Simulation summary

Compound	Symmetry	Theory	Cell volume per atom [Å3/atom]
Cs3In5F12	Im-3m	r²SCAN+rVV10	18.7